## L12 Au3Cu, +0.5% biaxial strain in the (001) plane
DFT (PBE) results
remark: without LO-TO splitting
top optical phonon: 151 cm⁻¹

## TiSnO4 in Pnc2, -2.4% uniaxial strain along [010], other dimensions held
DFT (PBE) results
remark: without LO-TO splitting
top optical phonon: 775 cm⁻¹

## LaPd2As2 in I4/mmm, -1% biaxial strain in the (001) plane
PET-OMAD-S (machine-learned potential) results
remark: without LO-TO splitting
top optical phonon: 231 cm⁻¹

## GaAl3As3Bi in R3m
DFT (LDA) results
remark: without LO-TO splitting
top optical phonon: 370 cm⁻¹

## InGa3Al2N6 in P3m1
PET-OMAD-S (machine-learned potential) results
remark: without LO-TO splitting
top optical phonon: 769 cm⁻¹

## CdZnSSe in P3m1
DFT (PBEsol) results
remark: without LO-TO splitting
top optical phonon: 279 cm⁻¹

## Co2PtNiSi4 in Pm
MACE-MPA-0 (machine-learned potential) results
remark: without LO-TO splitting
top optical phonon: 399 cm⁻¹

## YAg2P2 in I4/mmm, on the lattice of YNi2P2
PET-OMat-S (machine-learned potential) results
remark: without LO-TO splitting
top optical phonon: 743 cm⁻¹

## Ga3Sb3N4As2 in Cm
PET-OMat-S (machine-learned potential) results
remark: without LO-TO splitting
top optical phonon: 620 cm⁻¹

## MgTlH3 in Pm-3m
PET-OMAD-S (machine-learned potential) results
remark: without LO-TO splitting
top optical phonon: 1169 cm⁻¹

## Al8Te3Se3S2 in Pm
PET-OMAD-S+D3(BJ) (machine-learned potential) results
remark: without LO-TO splitting
top optical phonon: 456 cm⁻¹

## Al2S3 in R-3c
PET-MAD-S 1.6 (machine-learned potential) results
remark: without LO-TO splitting
top optical phonon: 426 cm⁻¹